| formula | symmetry | functional | result |
|---|---|---|---|
| K2ThCl8 (potassium thorium chloride) | C2/m | r2SCAN+rVV10 | distance to the next valence band 0.13 eV |
| LaAlH6 (lanthanum aluminum hydride) | R-3m | r2SCAN | electron density of states mass 0.59 m_e; effective density of conduction states at 300 K 1.1e+19 per cm³; distance to the next conduction band 0.82 eV; hole mass 0.94 m_e; hole density of states mass 2.5 m_e; effective density of valence states at 300 K 1e+20 per cm³ |